monoclinic Bi<sub>3</sub>NdS<sub>6</sub> (P2<sub>1</sub>/m)
functional: r2SCAN+rVV10
highest principal lattice thermal conductivity (LTC) at room temperature from an r2SCAN phonon BTE calculation: 2.74 W/m-K

tetragonal Rh<sub>5</sub>Mg<sub>6</sub> (I4/mmm)
functional: r2SCAN meta-GGA
cell volume per atom: 15.3 A^3/atom